Simulation summary

AlAs (aluminum arsenide) (space group F-43m), recoiling Al atom, bonded to 4 As, 144-atom cell at 0 K, kicked along [0.27 -0.77 1], 48° from pointing at a bonded neighbour, on a line that passes 1.0 Å from the Al atom 3.9 Å ahead, one trajectory after a recoil of 10.9 eV by r2SCAN molecular dynamics => number of surviving Al vacancies 1, number of surviving As vacancies 0.00, number of displaced atoms remaining (interstitial, off-site or antisite) 1, number of replacement atoms (excluding antisites) 0.00, distance between the initial and final positions of the primary knock-on atom (PKA) 4.8 angstrom